First-principles data

crystal  symmetry  experiment  theory  result
Li2BaS2  P-3m1  -  r2SCAN+rVV10  volume 22 Å³ per atom
Lu4Ru7Ge6  Im-3m  -  DFT-PBE  crystal density 10.73 g/cc; energy above the convex hull of competing phases -8 meV atom⁻¹; cohesive energy E_c 5.66 eV/atom; DOS(E_F) 0.75 per eV per atom
stannite Cu2MnSnS4  -  -  a test of r2SCAN's magnetic order (no splitting calculated)  average altermagnetic spin splitting (HSE06) 0.000 eV
Cs2FeF7  Fm-3m  -  PBE+U  volume 20 Å³ per atom
MnPO4  P2_1/c  MnPO4 (purpurite, Pnma): density 3.4 g/cm³  r2SCAN+U+rVV10  crystal density 3.75 g/cc; energy above the convex hull of competing phases -41 meV atom⁻¹
CuI  Pmm2  CuI (F-43m): band gap 2.95 eV (298 K)  hybrid DFT (HSE06)  calculated direct gap E_g^dir 1.09 eV
K2TiP2  Ibam  -  DFT-PBE  volume 30 Å³ per atom
Gd3AuN  Pm-3m  -  DFT (r2SCAN)  shear modulus 50 GPa; Young's modulus (Y) 128 GPa